Q: What does r2SCAN+rVV10 give for clausthalite (PbSe)?
A: The bulk modulus B<sub>0</sub> is 54 GPa.
In the lab, it shows a bulk modulus of 50 GPa.